{"formula": "MgCdZn₄O₆", "sg": "C2/m, no. 12", "xc": "DFT-r2SCAN", "separation of the closest pair of atoms [angstrom]": 2.039}
{"formula": "Zr₆MoAg", "sg": "C2/m, no. 12", "xc": "DFT-r2SCAN", "separation of the closest pair of atoms [angstrom]": 2.911}
{"formula": "Pb₆Se₅Te", "sg": "C2/m, no. 12", "xc": "DFT-r2SCAN", "separation of the closest pair of atoms [angstrom]": 3.030}
{"formula": "SrIn₂I₄", "sg": "C2/m, no. 12", "xc": "DFT-HSE06", "separation of the closest pair of atoms [angstrom]": 3.245}
{"formula": "NbIr", "sg": "P21/m", "xc": "DFT-PBEsol", "separation of the closest pair of atoms [angstrom]": 2.635}
{"formula": "Nb2Te", "sg": "C2/m", "xc": "DFT-r2SCAN", "separation of the closest pair of atoms [angstrom]": 2.774}
{"formula": "Ga₂BP₃", "sg": "Cm, no. 8", "xc": "DFT-r2SCAN", "separation of the closest pair of atoms [angstrom]": 1.998}
{"formula": "MnCu₂Zn₆", "sg": "C2/m, no. 12", "xc": "DFT-PBEsol", "remark": "not the ground state", "separation of the closest pair of atoms [angstrom]": 2.510}
{"formula": "Cd3O2S", "sg": "Cc", "xc": "DFT-HSE06", "separation of the closest pair of atoms [angstrom]": 2.187}
{"formula": "Pt₂Pd₂Sn", "sg": "C2/m, no. 12", "xc": "DFT-r2SCAN", "separation of the closest pair of atoms [angstrom]": 2.760}
{"formula": "rubidium polyphosphate", "sg": "P2₁/c, no. 14", "xc": "DFT-HSE06", "separation of the closest pair of atoms [angstrom]": 1.483}
{"formula": "Sr₅SnSe₆", "sg": "C2/m, no. 12", "xc": "DFT-r2SCAN", "separation of the closest pair of atoms [angstrom]": 3.094}